Computed values

W(110)-(2×1) with 0.5 ML of O in threefold hollow sites, surface W atom (bonded to 2 O and 10 W, and to Cl of the adsorbate; 1.1 Å below the adsorbate-free surface's top heavy atom; one of 2 alike) beside the adsorbed product of the step TiCl4 → TiCl3* + Cl*, adsorbed at a surface density of 0.88 × 10¹⁴ per cm² / PBEsol ΔSCF on r2SCAN+rVV10 geometries (remark: its lab check passed, but had no case like this; the product may have lower forms) / core-level W 4f7/2 binding energy (from the Fermi level, calibrated to one measured line): 31.82 eV / core-level W 4f7/2 binding-energy shift (relative to the substrate's own line): 0.43 eV